Computed values

We ran r²SCAN on tetragonal V₂Co₉Pd intermetallic (space group P4/mmm, No. 123) and found that its g(E_F) is 0.88 per eV per atom.